Calculations on zinc blende SnC with HSEsol yield a calculated band gap of 1.62 eV. Calculations on ZnWO₄ (#216) with GW (G0W0@PBE) yield a calculated band gap of 6.93 eV. With r²SCAN, we obtain for YGa₂Al₃N₆ (#156) a calculated band gap of 2.55 eV. With PBE0, we obtain for Al₃PAs₂ (#156) (at 1 GPa) a calculated band gap of 2.77 eV.